Simulation summary

wurtzite GaN (P63mc), Al on Ga's site next to interstitial Be, charge +2, Cs symmetry, local vibrational mode: the 7th highest of 10 found about its light atoms, in a phonon gap
functional: r²SCAN
remark: its lab check passed, but had no case like this; further local modes may be missing
harmonic frequency ω: 450 cm-1

the aqueous cleavage of the B-O bond of BF2-OSi(OH)3 (a cluster model of borosilicate glass) by H3PO4 with H3O⁺, 3 further explicit waters, etchant at 1 mol/L, its parts already together, associative path
functional: ωB97M-V/SMD//B3LYP-D4
remark: this method missed its lab check
Gibbs free energy change from the separated reactants to the product complex at 25 °C: -6.5 kJ mol⁻¹

gaseous GeH3(CF3), name: (trifluoromethyl)germane
functional: G0W0@ωB97X-D3(BJ)//ωB97X-D3(BJ)
remark: not checked against measurements
E_B of occupied level 8 (numbered from the HOMO, degenerate levels grouped): 20.5 eV
E_B of occupied level 9 (numbered from the HOMO, degenerate levels grouped): 23.4 eV
E_B of occupied level 10 (numbered from the HOMO, degenerate levels grouped): 38.0 eV
E_B of occupied level 11 (numbered from the HOMO, degenerate levels grouped): 40.6 eV

a single Zn adatom at a B step (with a triangular microfacet) of Au(111)
functional: transition-state theory on RPBE with r²SCAN+rVV10's prefactor
remark: the same calculation in r2SCAN+rVV10 missed its lab check on barriers; only a scale, as the barrier is under 3 kT
k_hop,down per path (T = 250 °C): 2.5e+11 s⁻¹
k_hop,down per path (T = 400 °C): 4e+11 s⁻¹

adsorbed Si3H8 reacting with adsorbed I to give adsorbed SiH3SiH2SiH2 plus adsorbed HI on the Si-terminated (10-12) surface of TaSi2 precovered with 6.5 I per nm², 1.53 nm² cell
functional: rev-vdW-DF2
remark: this method missed its lab check on clean surfaces' barriers; the surface itself rearranges; an adsorbed state may be short-lived; it may split as it lands; the barrier may be too high, as the path starts above the reactants' lowest state; the layer rearranges into a higher form than its reference, and a lower one may exist; the search may have missed a lower arrangement of the layer; a lower path, on which other bonds change too, may exist
energy barrier measured from the isolated adsorbed reactants: 2.25 eV

amorphous Ga2O3, O atom (bonded to 3 Ga; 2.98 Å from the defect) at interstitial H (charge -1; as a hydroxyl; nearest metals Ga at 2.4 Å, Ga at 2.6 Å, Ga at 2.8 Å, Ga at 2.8 Å and Ga at 2.9 Å)
functional: HSE06 on r²SCAN geometries
remark: such values missed their lab check; a learned potential made the glass; metals trap two of the electrons
¹⁷O C_Q: 6.42 MHz

six-coordinate site of α-AlF3(01-12), reaction Al(SCH3)* + 2 F* → Al vacancy + AlF2(SCH3)(g) at a top Al atom (originally bonded to 6 F), 1.92 nm² cell
functional: ωB97M-V//r²SCAN+rVV10
remark: not checked against measurements
desorption energy of the etching product: 5.49 eV

(Mg, Ti) co-doped layered hexagonal AlN with 8.33% Mg and 8.33% Ti on the cation sites, layers held flat, clamped to the wurtzite phase's (0001) plane at +2% biaxial strain, one quasi-random Al40Mg4Ti4N48 cell
functional: GGA-PBEsol
remark: not checked against measurements
total energy relative to the wurtzite-structure film: 152.4 meV per formula unit

reaction of the OH⁻ anion with In(OH)2(H2O)–PH2 (model compound for InP) that cleaves the In–P linkage in water, no further explicit waters, etchant at 1 mol/L, hydrolysis
functional: DLPNO-CCSD(T)/CBS//B3LYP-D4 plus ωB97M-V/SMD solvation
remark: this method missed its lab check; includes the metal's uptake of water; the metal may hold too few waters; with so few waters the separated reactants lie too high, so the etchant seems too reactive
free energy of the pre-reaction complex with respect to the isolated reactants at 25 °C: -78.4 kJ mol⁻¹
Gibbs free energy of the first transition state (In-O bond formation and In-P bond cleavage) relative to the separated reactants at 25 °C: 27.6 kJ mol⁻¹
Gibbs energy of the intermediate relative to the separated reactants, with the bond broken and no new group other than water on the metal, 25 °C: 21.5 kJ mol⁻¹
Gibbs free energy change from the separated reactants to the product complex at 25 °C: -52.7 kJ mol⁻¹

Si2H6 adsorbed on Rh(211) precovered with 1.7 hfac per nm², 1.78 nm² cell, hfac: hexafluoroacetylacetonate
functional: rev-vdW-DF2
remark: an adsorbed state may be short-lived; only a state on top of the layer, and a chemisorbed one may have been missed; it may split as it lands; the layer has a lower arrangement that the search missed
longest silicon-hydrogen bond length in the adsorbate: 1.50 Å
Si–Si bond length in the adsorbate: 2.34 Å

SiH3CH3* → SiH2CH3* + H* step on a CoSi(100) slab with Co/Si termination and 2.6 acac per nm² already adsorbed, 1.56 nm² cell, acac: acetylacetonate
functional: harmonic transition-state theory on rev-vdW-DF2
remark: this method missed its lab check on clean surfaces' barriers
log10 of the forward rate constant in s⁻¹ at 200 °C: 9.3
log10 of the forward rate constant in s⁻¹ at 300 °C: 9.6
log10 of the forward rate constant in s⁻¹ at 400 °C: 9.8

Nb4N3 (I4/mmm, #139), Zn_N center, the lowest of the inequivalent sites
functional: r²SCAN
remark: not checked against measurements
defect formation energy of dissolved Zn, chemical potentials set by bulk Zn and N2: 6.39 eV

transition state for diffusion of Si into the Al-terminated γ-TiAl(110) surface, indices of the four-atom cell, 1.5 Si atoms/nm², between its most stable site up to 2.15 Å deep and that 2.15 to 5 Å deep
functional: rev-vdW-DF2
remark: the saddle leads to a state with a displaced host atom
Si height above the topmost atoms of the clean surface: -4.13 Å
shortest d(Si–Al): 2.27 Å
shortest d(Si–Ti): 2.41 Å
AIM atomic charge q_Si: -2.49 e

Ag substituting for Si at the (011) twin boundary in MnP-type NiSi, substituting for Si 0.9 Å from the boundary plane, one solute atom per 0.66 nm²
functional: r²SCAN
remark: not checked against measurements
E_seg relative to a substitutional site in bulk NiSi (negative if bound): 0.07 eV

the reaction Ru(dmbd)(CO)3* → Ru(CH3C(CH2)C(CH2)CH2)(CO)3* + H* on Ru(10-15) precovered with 5.9 O per nm², 1.69 nm² cell, dmbd: 2,3-dimethylbutadiene
functional: RPBE//rev-vdW-DF2
remark: the barrier may be too high, as the path starts above the reactants' lowest state; the layer rearranges into a higher form than its reference, and a lower one may exist; the search may have missed a lower arrangement of the layer
forward barrier E_a,fwd, referenced to the adsorbed reactant: 1.48 eV
apparent activation barrier, referenced to the gas-phase reactant: 1.24 eV

MgZnO2 (Pmc21) with 12.5% of the Mg sites occupied by Sn (2.6×10²¹ cm⁻³), ordered alloy, periodic array of neutral dopants, at the undoped r2SCAN lattice, no spin-orbit coupling
functional: r²SCAN
remark: not checked against measurements; the host is distorted throughout the cell
theoretical average second-lowest impurity-band energy in the gap above the valence-band edge: 1.45 eV
theoretical lower edge of the second-lowest in-gap impurity band relative to the valence band maximum: 0.97 eV
theoretical upper edge of the second-lowest dopant-induced band in the band gap above the valence-band maximum: 1.61 eV
filling of the second-lowest impurity band in the gap: 100 %
Sn site projection of the second-lowest in-gap defect band: 30 %
Sn-neighbor share of the second-lowest in-gap impurity band: 52 %

initially bare monoclinic HfO2(-111), after adding 10.7 HF per nm², one impact of a neutral 25 eV Ar atom, incident along the normal, aimed at a point 0.1 Å from the highest Hf atom, on a line that passes 1.08 Å from F 1.5 Å above the top and 1.79 Å from F 0.9 Å above the top, slab at 0 K
functional: r²SCAN molecular dynamics
remark: the total energy wasn't well conserved; one trajectory, not a mean
final kinetic energy of the remaining atoms after 501 fs: 5.00 eV
final potential energy gain after 501 fs: 9.32 eV
accumulated damping loss E_damp to the surrounding solid at the last time step (t = 501 fs): 7.12 eV

monoclinic ZrO2 (P21/c, #14), Se_O center, on the O site with 3 Zr neighbours at a mean 2.09 Å, net spin 1 μB at charge +3 and 0 μB at charge +2
functional: DD-r²SCAN
remark: it has rearranged away from the named sites; one charge is never the lowest (negative U); such values missed their lab check
emission bandwidth at 0 K for electron capture by a center of charge +3: 0.53 eV

Si atom adsorbed on the Mo/Si-terminated C11b-MoSi2(103) surface, ideal cut
functional: RPBE
remark: not checked against measurements; this ideal face wouldn't be stable in equilibrium; may not be converged with the cell's size
effective formation energy E_f,eff at T = 300 °C, referenced to the stoichiometric bulk: -0.14 eV

conversion of adsorbed NH3 and adsorbed oxygen into adsorbed NH2 and adsorbed OH on Si/Ti-terminated Ti5Si3(0001)
functional: harmonic transition-state theory on rev-vdW-DF2
remark: this method missed its lab check on barriers; the program warned about an electronic state; an adsorbed atom has sunk below the surface
log10 of the forward rate coefficient in s⁻¹ per surface site at 200 °C, for unit coverages of the reactants: -7.0
log10 of the forward rate coefficient in s⁻¹ per surface site at 300 °C, for unit coverages of the reactants: -3.6
log10 of the forward rate coefficient in s⁻¹ per surface site at 400 °C, for unit coverages of the reactants: -1.2

zinc blende AlN co-doped with 8.33% Ga and 8.33% Gd on the cation sites, stress-free, one quasi-random Al40Ga4Gd4N48 cell
functional: HSE06 on r²SCAN+rVV10 geometries
remark: not checked against measurements
ΔE relative to wurtzite: 53.4 meV per formula unit

amorphous multicomponent oxide with In, Ga and Zn cations in a mole ratio of 4:2:3, Zn atom (bonded to 4 O; 2.92 Å from the defect) at an O vacancy with one H 3.5 Å away (charge -1; as H on metal; the missing O was bonded to 3 In and 1 Zn; the metals nearest to the vacant site are In at 1.9 Å, In at 2.2 Å, In at 2.2 Å, In at 2.4 Å and Zn at 2.9 Å)
functional: r²SCAN
remark: such values missed their lab check; a learned potential made the glass; it may ionize in a larger cell; metals trap two of the electrons, and in HSE06 such forms are almost never as stable as charge +1
⁶⁷Zn quadrupole coupling constant (C_Q): 17.6 MHz
asymmetry η_Q of the quadrupole coupling tensor: 0.84

[Ga(C10H13N2O8)(H2O)]⁰(aq), octahedral, singlet, ligand bound by 2 amine N and 3 carboxyl O, protonated at carboxyl O; ligand, in any protonation state: ethylenediaminetetraacetate
functional: B3LYP-D4/C-PCM with no outer waters
bond distance from gallium to the nearest carboxyl oxygen of the ligand: 1.955 Å
longest bonded Ga–O(carboxy) distance: 1.973 Å
shortest Ga–N(amine) bond length: 2.105 Å
longest Ga–N(amine) bond length: 2.216 Å
gallium–water bond length: 1.995 Å

N/Mo(211) (single adatom)
functional: transition-state theory on r²SCAN+rVV10
remark: this method missed its lab check on barriers; the program warned about an electronic state; the slab's magnetism may be an artefact
adatom hop rate per path along the second-easiest diffusion direction at 25 °C: 1.7e-06 s⁻¹
adatom hop rate per path along the second-easiest diffusion direction at 100 °C: 0.010 s⁻¹
adatom hop rate per path along the second-easiest diffusion direction at 250 °C: 190 s⁻¹
adatom hop rate per path along the second-easiest diffusion direction at 400 °C: 46000 s⁻¹